DFT results

TiBeC [P6$_3$/mmc] by r2SCAN meta-GGA → average volume per atom 8.6 Å³ per atom
CaCoO(AsO$_4$) [C2/c] by HSE06 hybrid DFT → computed direct band gap 3.17 eV
Ac$_2$MgHfS$_6$ [P2$_1$/c] by r2SCAN+rVV10 → E$_{form}$ -2.22 eV atom⁻¹
La$_{12}$Bi$_3$PdSe$_8$ [C2/m] by r2SCAN+rVV10 → net spin moment 0.00 μB/atom
La$_3$Bi$_5$O$_8$I$_4$Br$_4$ [Cmm2] by r2SCAN+rVV10 → average volume per atom 23.3 Å³ per atom
TiWTc$_2$ [Fm-3m] by r2SCAN meta-GGA → average formation energy E$_f$ for a vacancy set 3.18 eV
Co2ZnGa4Ge [P2] by r2SCAN+rVV10 → bulk modulus K 118 GPa
LiMg$_2$BeGa$_3$Te$_8$ [P-4] by r2SCAN meta-GGA → net spin moment 0.00 μB/atom
Ni$_2$BiSb [P-6m2] by r2SCAN meta-GGA → bulk modulus K 113 GPa
RbKAgSeCl [P6$_3$mc] by r2SCAN+rVV10 → calculated density 3.88 g/cc, decomposition energy (negative if stable) 5 meV atom⁻¹, E$_{coh}$ per atom 3.17 eV atom⁻¹
GeB31CN31 [R3m], (01-12) surface by r2SCAN meta-GGA → surface energy 2.79 J/m2
Co$_2$ZnSi [P4/mmm] by r2SCAN meta-GGA → E$_{form}$ -0.27 eV atom⁻¹
Ca$_5$Cu$_6$PbP$_6$ [P-31m] by r2SCAN meta-GGA → net spin moment 0.00 μB/atom
NiSnF$_6$ [R-3] by r2SCAN meta-GGA → bulk modulus K 31 GPa
LiNb2CO2 [P-3m1] by r2SCAN meta-GGA → E$_{form}$ -1.87 eV atom⁻¹
NaBeAlTe3 [Cc] by r2SCAN+rVV10 → shear modulus of elasticity 15 GPa, tensile modulus 40 GPa
CaGa$_2$Se$_4$ [C2/m] by HSE06 hybrid DFT → computed energy gap 2.14 eV
Mo9O26 [P2/c] by r2SCAN+U (remark: the magnetic order is undecided) → maximum local magnetic moment 0.20 Bohr magnetons, μ$_{0M}$ 0.00 T, energy by which FM order is favored over the best competing order 0.0 meV per magnetic atom
CsTlTe$_2$ [I4/mcm] by r2SCAN+rVV10 → bulk modulus K 18 GPa
Fe$_6$SnGe [P-6m2] by r2SCAN meta-GGA → maximum local magnetic moment 2.75 Bohr magnetons, μ$_{0M}$ 1.73 T, spin polarization ratio at the Fermi energy (absolute value) 31 %, energy by which FM order is favored over the best competing order 59 meV per magnetic atom
Pb2TiO2F4 [Aea2] by r2SCAN meta-GGA → calculated density 7.85 g/cc, decomposition energy (negative if stable) 43 meV atom⁻¹, E$_{coh}$ per atom 4.94 eV atom⁻¹
Li$_4$Pr$_2$BeSiO$_8$ [P-42m] by r2SCAN meta-GGA → shear modulus of elasticity 66 GPa, tensile modulus 172 GPa
orthorhombic InS by an optimally tuned hybrid (PBE-based) → tuned SR EXX fraction 23.5 %, Wannier spread Ω of the orbital used for tuning 2.70 Å²
B2 MnNi by r2SCAN meta-GGA → √⟨v_F²⟩ 6.17 10⁵ m/s, a-axis plasma energy ħω_p 6.35 eV, ω$_p$ (E ∥ b) 6.35 eV, ω$_p$,c 6.35 eV
Ta4GeC3 [P63/mmc] by r2SCAN meta-GGA → bulk modulus K 264 GPa
Hf$_2$Ti$_3$N$_4$ [P-3m1] by r2SCAN meta-GGA → shear modulus of elasticity 143 GPa, tensile modulus 358 GPa
Li$_3$La$_2$As$_3$ [P6$_3$/mcm] by HSE06 hybrid DFT → computed energy gap 0.86 eV
Na$_2$MoO$_4$(11-20) slab [R-3] by r2SCAN meta-GGA → surface energy 0.35 J/m2
AcNbO4 [I41/a] by r2SCAN+rVV10 → net spin moment 0.00 μB/atom
Hf$_3$Ti [P-6m2] by r2SCAN meta-GGA → E$_{form}$ 0.04 eV atom⁻¹
In$_2$SiF$_6$ [Fm-3m] by r2SCAN+rVV10 → E$_{form}$ -2.75 eV atom⁻¹
Pt$_5$Cu$_2$Si(041) slab [Pbam] by r2SCAN meta-GGA → surface energy 1.62 J/m2